Computed values

According to B3LYP-D4/C-PCM, the wet-etch step in which aqueous NH2O⁻ breaks the Si-Ge bond of the SiGe cluster model SiH(GeH3)(OH)-GeH3 (3 additional explicit water molecules, 1 M etchant, associative mechanism) (remark: this method missed its lab check; ωB97M-V's barriers for Ge and SiGe are far above those from measured etch rates) has a ΔG(lower → upper point) at T = 25 °C using the barrier-determining pair from ωB97M-V of 51.3 kJ mol⁻¹.
At the B3LYP-D4/C-PCM level, the wet-etch step in which HF and H3O⁺ in water jointly break the Ga-N bond of the GaN cluster model Ga(OH)F(H2O)-NHGa(OH)2(H2O) (3 additional explicit water molecules, 1 M preassociated etchant, incoming ligand binds to the metal first) (remark: this method missed its lab check; the metal has fewer neighbors than in many solids, so may react far more easily than its film; the metal may hold too few waters; ωB97M-V's barriers on metals are below measured ones; forms with a further bridge, which can be much lower, were left out) shows a ΔG(lower → upper point) at T = 25 °C using the barrier-determining pair from ωB97M-V of 88.2 kJ mol⁻¹.
According to B3LYP-D4/C-PCM, the aqueous oxidation of the Si-H bond of Si(OSiH3)(SiH3)2-H (a cluster model of silicon's native oxide) by H2O2 with HCl (3 further explicit waters, etchant at 1 mol/L, its parts already together, multistep oxidation) (remark: this method missed its lab check) has a ΔG(lower → upper point) at T = 25 °C using the barrier-determining pair from ωB97M-V of 110.4 kJ mol⁻¹.
At the B3LYP-D4/C-PCM level, Sc–N bond cleavage in Sc(OH)F(H2O)-NHSc(OH)2(H2O) (a cluster model of ScN) by H3PO4 in aqueous solution (with 3 extra explicit water molecules and 1 M etchant, route where the new group first attaches to the metal) (remark: this method missed its lab check; the metal has fewer neighbors than in many solids, so may react far more easily than its film; the metal may hold too few waters; ωB97M-V's barriers on metals are below measured ones; forms with a further bridge, which can be much lower, were left out) shows a ΔG(lower → upper point) at T = 25 °C using the barrier-determining pair from ωB97M-V of 54.8 kJ mol⁻¹.